DFT results

PuPb [Cmmm]
functional: DFT-HSE06
density of states within about 0.4 eV of the Fermi energy: 0.714 states/eV per atom
DOS spin polarization near EF: 48.63 %
largest single-site spin moment (m_max): 5.287 Bohr magnetons

Nb-Mo-Cu-Al compound Nb₃MoCu₂Al₆ [P3m1, #156], +4.5% shear strain between [11-20] and [0001]
functional: r2SCAN-L
density of states within about 0.4 eV of the Fermi energy: 0.340 states/eV per atom

HfPdPb [Pnma]
functional: DFT-r2SCAN
density of states within about 0.4 eV of the Fermi energy: 0.483 states/eV per atom

titanium molybdenum selenide (Ti₄MoSe₈) [C2/m, #12]
functional: DFT-r2SCAN
density of states within about 0.4 eV of the Fermi energy: 0.506 states/eV per atom
DOS spin polarization near EF: -5.90 %
largest single-site spin moment (m_max): 1.567 Bohr magnetons

Co-In compound CoIn₂ [Fddd, #70]
functional: DFT-r2SCAN
density of states within about 0.4 eV of the Fermi energy: 0.870 states/eV per atom

Nb₂Co₂GeTi [Pmc2₁, #26]
functional: DFT-PBEsol
remark: doubtful: the average over energy may be far from the value at the Fermi level itself, and can even change the other way
density of states within about 0.4 eV of the Fermi energy: 0.823 states/eV per atom

Co2BC3 [Fmmm]
functional: SCAN+rVV10
density of states within about 0.4 eV of the Fermi energy: 0.262 states/eV per atom

LuMn2Al5 [I4/mmm]
functional: DFT-r2SCAN
density of states within about 0.4 eV of the Fermi energy: 0.372 states/eV per atom
largest single-site spin moment (m_max): 3.181 Bohr magnetons

manganese iron aluminum sulfide (Mn₂Fe₃AlS₈) [R3̄m, #166]
functional: DFT-r2SCAN
density of states within about 0.4 eV of the Fermi energy: 0.263 states/eV per atom
DOS spin polarization near EF: -57.89 %
largest single-site spin moment (m_max): 3.949 Bohr magnetons

lutetium zinc silicide (Lu₂Zn₃Si) [Fmmm, #69], on the lattice of Sc2Zn3Si
functional: DFT-HSE06
density of states within about 0.4 eV of the Fermi energy: 0.388 states/eV per atom

strontium iron chromium oxide (SrFeCr₂O₈) [P3̄m1, #164], -1% uniaxial strain along [11-20]
functional: DFT-r2SCAN
density of states within about 0.4 eV of the Fermi energy: 0.242 states/eV per atom
DOS spin polarization near EF: -99.50 %
largest single-site spin moment (m_max): 3.779 Bohr magnetons
strain energy: 0.354 meV/atom
σ_uniaxial (tensile > 0): -0.837 GPa

Ca3V2O7 [I4/mmm], on the lattice of Sr3V2O7
functional: DFT-PBEsol
density of states within about 0.4 eV of the Fermi energy: 0.324 states/eV per atom
DOS spin polarization near EF: 3.30 %
largest single-site spin moment (m_max): 0.076 Bohr magnetons

Sr2Co3O3S2 [Pbam], on the lattice of Sr2Fe3O3S2
functional: DFT-PBEsol
density of states within about 0.4 eV of the Fermi energy: 0.847 states/eV per atom
DOS spin polarization near EF: -49.46 %
largest single-site spin moment (m_max): 2.143 Bohr magnetons

NbWTi₄Si₂C₈ [Pm, #6]
functional: DFT-r2SCAN
density of states within about 0.4 eV of the Fermi energy: 0.296 states/eV per atom

tin ditelluride (SnTe₂) [Pa3̄, #205], -1.5% biaxial strain in the (111) plane
functional: DFT-PBEsol
remark: doubtful
density of states within about 0.4 eV of the Fermi energy: 0.550 states/eV per atom

Nb-Ti compound Nb₆Ti₇ [R3̄m, #166]
functional: DFT-r2SCAN
density of states within about 0.4 eV of the Fermi energy: 1.459 states/eV per atom

Hf-Zr-Co compound HfZr₂Co₉ [R3̄m, #166]
functional: DFT-PBEsol
density of states within about 0.4 eV of the Fermi energy: 1.496 states/eV per atom

copper(II) aluminate spinel, +1% uniaxial strain along [001]
functional: WC
density of states within about 0.4 eV of the Fermi energy: 0.478 states/eV per atom
DOS spin polarization near EF: -67.27 %
largest single-site spin moment (m_max): 0.618 Bohr magnetons

tantalum niobium cobalt phosphide (TaNb₃Co₄P₄) [Pm, #6]
functional: DFT (LDA)
density of states within about 0.4 eV of the Fermi energy: 0.705 states/eV per atom

V-Fe-Co compound V₂Fe₃Co [P6₃/mmc, #194]
functional: DFT-PBEsol
density of states within about 0.4 eV of the Fermi energy: 1.392 states/eV per atom
DOS spin polarization near EF: 9.39 %
largest single-site spin moment (m_max): 0.862 Bohr magnetons

MnFeCoNi [Pmmm]
functional: MS2
density of states within about 0.4 eV of the Fermi energy: 0.807 states/eV per atom
DOS spin polarization near EF: -4.95 %
largest single-site spin moment (m_max): 3.030 Bohr magnetons

Nb-Co compound Nb₁₅Co [Cmmm, #65]
functional: DFT-PBEsol
density of states within about 0.4 eV of the Fermi energy: 1.165 states/eV per atom

Ag2Sb2MnSe6 [C2], C2 order with 67% unlike pairs
functional: EV93
density of states within about 0.4 eV of the Fermi energy: 0.396 states/eV per atom
DOS spin polarization near EF: 42.39 %
largest single-site spin moment (m_max): 3.975 Bohr magnetons

lead cadmium tin telluride (Pb₂CdSnTe₄) [Cccm, #66]
functional: DFT-PBEsol
remark: doubtful: it relaxed to a cell whose proportions differ from the given one's by over 8%
density of states within about 0.4 eV of the Fermi energy: 0.133 states/eV per atom
relative energy E_rel (reference: I4/mmm ordering): -11.57 meV/atom